Calculated properties

We ran r2SCAN on CaCoOsSi2 [I-4m2] and found that its density is 7.16 g/cm³, its energy above competing phases is -1 meV/atom, its cohesive energy is 5.42 eV/atom and its states at Fermi level is 0.60 per eV per atom.

When Fe2NCl [Pna21] is calculated with r2SCAN+rVV10, the density is 4.36 g/cm³, the energy above competing phases is 189 meV/atom and the cohesive energy is 4.33 eV/atom.

We ran r2SCAN on PtSbS [P2_13] and found that its density is 9.52 g/cm³, its energy above competing phases is 29 meV/atom, its cohesive energy is 4.19 eV/atom and its states at Fermi level is 0.42 per eV per atom.

We ran PBE on Hf3NiB2 [Amm2] and found that its density is 12.09 g/cm³, its energy above competing phases is 94 meV/atom, its cohesive energy is 6.66 eV/atom and its states at Fermi level is 0.57 per eV per atom.

When Ba2MnTiO6 [Fm-3m] is calculated with r2SCAN, the density is 6.41 g/cm³, the energy above competing phases is 56 meV/atom and the cohesive energy is 5.86 eV/atom.

When LiNi2FeO4 [P4/mmm] is calculated with r2SCAN, the density is 5.81 g/cm³, the energy above competing phases is 43 meV/atom and the cohesive energy is 4.86 eV/atom.

When YNi3Fe4O12 [Im-3] is calculated with r2SCAN, the density is 5.82 g/cm³, the cohesive energy is 5.18 eV/atom and the states at Fermi level is 0.206 per eV per atom.

When Cs2HgPb [Cmcm] is calculated with r2SCAN+rVV10, the density is 6.12 g/cm³, the energy above competing phases is -4 meV/atom and the cohesive energy is 1.68 eV/atom.

When Na3Mn4O8 [C2/m] is calculated with r2SCAN, the density is 4.17 g/cm³ and the cohesive energy is 4.66 eV/atom.

We ran PBE on LiTi2Al [Fm-3m] and found that its density is 3.36 g/cm³, its energy above competing phases is 191 meV/atom, its cohesive energy is 3.95 eV/atom and its states at Fermi level is 0.72 per eV per atom.

When Y3ZrRh4 [P4/mmm] is calculated with r2SCAN, the density is 8.23 g/cm³, the energy above competing phases is 8 meV/atom, the cohesive energy is 5.84 eV/atom and the states at Fermi level is 0.50 per eV per atom.

When CaSn2As2 [R-3m] is calculated with r2SCAN+rVV10, the density is 5.47 g/cm³, the energy above competing phases is -50 meV/atom, the cohesive energy is 3.68 eV/atom and the states at Fermi level is 0.06 per eV per atom.

When manganese(II) selenide (MnSe) [P6_422] is calculated with r2SCAN, the density is 4.97 g/cm³ and the cohesive energy is 3.71 eV/atom. In experiments on MnSe (Fm-3m), the density is 5.55 g/cm³ (288 K) and the cohesive energy is 680 kJ/mol (heats of formation).

We ran r2SCAN on Zr3Fe2H8 [Cmmm] and found that its density is 5.91 g/cm³, its energy above competing phases is 58 meV/atom, its cohesive energy is 3.85 eV/atom and its states at Fermi level is 0.10 per eV per atom.

When BaMoF5 [C2/c] is calculated with r2SCAN+U, the density is 3.98 g/cm³ and the energy above competing phases is 45 meV/atom.

When CaMnC [P42/mmc] is calculated with r2SCAN, the density is 3.42 g/cm³, the energy above competing phases is 211 meV/atom, the cohesive energy is 4.25 eV/atom and the states at Fermi level is 0.36 per eV per atom.

When TaMnSi [Pnma] is calculated with r2SCAN, the density is 10.53 g/cm³, the cohesive energy is 5.87 eV/atom and the states at Fermi level is 0.249 per eV per atom.

When RaHgPb [P63mc] is calculated with r2SCAN, the density is 9.27 g/cm³, the energy above competing phases is -10 meV/atom, the cohesive energy is 2.15 eV/atom and the states at Fermi level is 0.07 per eV per atom.

We ran PBE+D3 on AgSe2O5 [C2/c] and found that its density is 4.58 g/cm³ and its states at Fermi level is 0.07 per eV per atom.

We ran r2SCAN+rVV10 on S8I [P-1] and found that its density is 2.47 g/cm³, its energy above competing phases is 18 meV/atom and its cohesive energy is 2.88 eV/atom.

We ran r2SCAN+U on 9R-CsCoF3 and found that its density is 4.96 g/cm³ and its energy above competing phases is -23 meV/atom.

When FeGe3O7(OH) [Pm] is calculated with r2SCAN, the density is 5.70 g/cm³, the energy above competing phases is 36 meV/atom and the cohesive energy is 4.85 eV/atom.

When Mg4NiSiH4 [P-42m] is calculated with r2SCAN, the density is 2.37 g/cm³, the energy above competing phases is 69 meV/atom, the cohesive energy is 2.78 eV/atom and the states at Fermi level is 0.03 per eV per atom.

When Na2CuPd2O4 [Cm] is calculated with r2SCAN, the density is 6.04 g/cm³, the energy above competing phases is 24 meV/atom and the cohesive energy is 3.84 eV/atom.

When Sc2GaAl [Fm-3m] is calculated with r2SCAN, the density is 4.10 g/cm³, the energy above competing phases is 68 meV/atom, the cohesive energy is 4.15 eV/atom and the states at Fermi level is 0.38 per eV per atom.

We ran r2SCAN+U+rVV10 on Tl3CrCl5 [C2/c] and found that its density is 5.78 g/cm³ and its energy above competing phases is 32 meV/atom.

We ran PBE on lanthanum metaborate (LaB3O6) [P2_1] and found that its density is 4.88 g/cm³, its energy above competing phases is 24 meV/atom and its cohesive energy is 6.91 eV/atom. In experiments on LaB3O6 (C2/c), the density is 4.2 g/cm³ (single crystal, X-ray density, X-ray diffraction).

When AgBa2SbO6 [I4/m] is calculated with r2SCAN+rVV10, the density is 6.93 g/cm³ and the cohesive energy is 4.73 eV/atom.

We ran r2SCAN+D4 on CuNbBr6 [R-3] and found that its density is 5.02 g/cm³ and its energy above competing phases is 41 meV/atom.

We ran r2SCAN on SmZn3N3 [P3m1] and found that its density is 6.49 g/cm³ and its energy above competing phases is 61 meV/atom.

We ran PBE on CaIr2B2 [Fddd] and found that its density is 9.97 g/cm³, its cohesive energy is 6.49 eV/atom and its states at Fermi level is 0.16 per eV per atom.

We ran r2SCAN on TiO [P-62m] and found that its density is 5.17 g/cm³, its energy above competing phases is -85 meV/atom, its cohesive energy is 6.57 eV/atom and its states at Fermi level is 0.09 per eV per atom. Experimentally, TiO (fcc, Fm-3m) has a density of 4.95 g/cm³. Experimentally, TiO (phase not stated) has a cohesive energy of 1238.8 kJ/mol (atomisation enthalpy at 298 K).